Computed values

thermal ALD of TiN on N/Ti-terminated TiN(100) from TiCpCl3, then NH3, then H2, doses: 10 Pa for 2 s then 100 Pa for 10 s then 100 Pa for 10 s, with 5 s purges by a mean-field microkinetic model on optB88-vdW//rev-vdW-DF2 (worse than guessing on published processes) (remark: this model missed its lab check; the model lacks some of a nitride's states, so a lack of growth may be false; the model has no sink for the precursor's carbon, so any that stays limits growth; no growth of TiN; that may be false, as this functional puts deposition too far uphill; not yet steady) -> net N growth per cycle (300 °C) 0.00 atoms/nm², net Ti growth per cycle (300 °C) 0.00 atoms/nm²